RPBE//rev-vdW-DF2 gives the (001) surface of Ni2Si [Pnma] (outer planes as cut: Ni/Ni/Si/Ni at depths of 0.0/0.7/1.3/1.7 Å, axes: 5.0 × 3.7 × 7.0 Å) (remark: not checked against measurements) a specific surface energy (at mid-range chemical potentials) of 2.0 J m⁻². ωB97X-D3(BJ) gives gaseous ReO3Me (name: methyltrioxorhenium) a q_Hirshfeld(Re) of 0.86 e, a Hirshfeld net atomic charge on each oxygen of -0.29 e and a sum of Hirshfeld atomic charges over the CH3 ligand of 0.01 e. DFT (r2SCAN) predicts that an O atom (bonded to 1 In and 3 Zn; 2.94 Å from the defect) at an O vacancy holding two H (charge +2; as one H on metal and a hydroxyl; the missing O was bonded to 2 In and 2 Zn; nearest metals In at 2.0 Å, Zn at 2.1 Å, In at 2.7 Å, Zn at 3.3 Å and Zn at 3.4 Å) in amorphous In-Zn oxide (In:Zn = 2:1) (remark: not checked against measurements; a learned potential made the glass; without the cell's charged background, about 0.2 eV higher per unit of positive charge; with the core hole its sign may differ) has an initial-state ΔBE(O 1s) vs. the O mean in the defect-free film of -0.20 eV and an initial-state chemical shift of the O 1s XPS binding energy from the same atom's defect-free value of 0.04 eV. r²SCAN+rVV10 gives the etch step *Hf + *OH + HF(g) + H2O(g) → *Hf-F + H2O(g) + H2O(g) (HF turning OH into H2O, with H2O as the proton's relay) on amorphous HfO2 with 6.7 OH per nm² (1.19 nm² cell) (remark: not checked against measurements; one patch of a glass that a learned potential made) an E_coads of both molecules before reaction (negative if bound) of -1.75 eV, a net reaction energy including product desorption, relative to the separated reactants of -0.58 eV, a most favorable ΔEr among the sites examined, with reactants and products both at infinite separation of -0.75 eV and an energy of the adsorbed products relative to the separated reactants, before desorption of -1.84 eV. rev-vdW-DF2 gives BBB_ads on ruthenium (0001) (remark: this method missed its lab check) a ΔE_form (ref. BH₃(g) and H₂(g)) of -4.02 eV. TASK on r²SCAN geometries gives InGaZnO4 (R3m) with Nb on 25% of the Zn sites (3.1×10²¹ cm⁻³) (crystal with Ga and Zn in separate layers, periodic array of neutral dopants, at the undoped r2SCAN lattice, no spin-orbit coupling) (remark: not checked against measurements; one dopant per cell can't show mixed charge states) a number of conduction electrons per impurity atom of 1. HSE06-D3(BJ)//r²SCAN+rVV10 gives the reaction Cl* + H* → HCl(g) (recombinative desorption; both atoms leave one Ge atom) with both atoms from the first of two neighbouring top atoms that aren't dimerised (GeH-Cl and GeH-H) on Si(001)-(2×1) with its surface layer replaced by Ge, otherwise H-covered (2.36 nm² slab cell) (remark: r2SCAN+rVV10 missed its lab check on barriers) a forward activation energy of 1.96 eV and an energy barrier of the reverse surface reaction, from adsorbed products of 0.73 eV. RPBE predicts that the Σ5 (430)/(100)[001] asymmetric tilt grain boundary in rock-salt TiN (remark: not checked against measurements) has a GB energy of 1.668 J m⁻². DFT-PBEsol predicts that the Si adatom on RuSi(211) (CsCl-type, Ru/Si-terminated) (non-reconstructed surface) (remark: not checked against measurements; this ideal face wouldn't be stable in equilibrium) has an effective formation energy for the stoichiometric composition of the bulk at 300 °C, relative to that bulk of -0.71 eV. DFT (r2SCAN) gives chlorine substituting for oxygen in amorphous indium gallium zinc oxide (In:Ga:Zn = 3:2:1) (O site, original bond lengths Ga–O 1.89 Å, Zn–O 1.94 Å, In–O 2.18 and 2.49 Å) (remark: a learned potential made the glass; not checked against measurements; one site in one model) an O vacancy filling energy relative to ½Cl₂ (q = 0 empty, q = +1 filled, EF at the CBM, negative if exothermic) of -2.32 eV and an O vacancy filling energy relative to ½Cl₂ (q = +2 empty, q = +1 filled, EF at the CBM, negative if exothermic) of -1.99 eV. HSE06 (partly with r²SCAN force constants) + T-matrix and Boltzmann transport predicts that the Feᵢ defect in 4H-silicon carbide (4H, q = +2, without phonon-carrier scattering, n_def = 1×10²⁰ cm⁻³) (remark: the same calculation in r2SCAN missed its lab check on dopants that give free carriers; the defect's scattering is probably a little low) has an avg. phonon-defect relaxation rate 1/τ_def (f = 2 THz) of 0.33 ns⁻¹, an avg. phonon-defect relaxation rate 1/τ_def (f = 3 THz) of 1.8 ns⁻¹, an avg. phonon-defect relaxation rate 1/τ_def (f = 4 THz) of 6.3 ns⁻¹, an avg. phonon-defect relaxation rate 1/τ_def (f = 6 THz) of 37 ns⁻¹, an avg. phonon-defect relaxation rate 1/τ_def (f = 8 THz) of 110 ns⁻¹ and an avg. phonon-defect relaxation rate 1/τ_def (f = 12 THz) of 120 ns⁻¹. rev-vdW-DF2 gives MoF₆ on O-precovered Ir(111) (quarter monolayer, fcc hollows, 2×2 periodicity) (molecular adsorption, coverage 0.98 nm⁻²) (remark: not checked against measurements; partly dissociated, with a bond stretched by over 18%; a bond of the surface opens) an energy of adsorption, negative when adsorption is favorable of -0.82 eV.